Calculated properties

[rev-vdW-DF2] reaction Ru(acac)3* → Ru(CH3C(O)CHC(CH2)O)(acac)2* + H* on Ru(0001) precovered with 1.3 acac per nm², 1.59 nm² cell, acac: acetylacetonate: transition-state C–H bond length for the bond being broken = 1.46 angstrom, absolute value of the transition-state imaginary frequency, frozen slab = 773 cm⁻¹, total net Bader charge of the adsorbed species in the TS geometry = -1.11 e, E_ZPE(TS) − E_ZPE(IS) = -0.08 eV